First-principles data

With transition-state theory on HSE06-D3(BJ)//r²SCAN+rVV10 (no better than guessing on published processes), we obtain for the initial uptake of SiH4 with no inhibitor on Si0.5Ge0.5(100)-(2×1), with one H on each dimer atom versus amorphous SiO2 with 4.1 OH per nm² (p_precursor = 10 Pa) (remark: r2SCAN+rVV10 missed its lab check on sticking probabilities; first steps on ideal surfaces, not a film's selectivity; one patch of a glass that a learned potential made; the slab has a lower form; this approach missed its lab check on selectivity) a log10 of the uptake rate on H-terminated SiGe over that on SiO2 (400 °C) of -3.1, a log10 of the uptake rate on H-terminated SiGe over that on SiO2 (500 °C) of -2.5 and a log10 of the uptake rate on H-terminated SiGe over that on SiO2 (600 °C) of -2.0.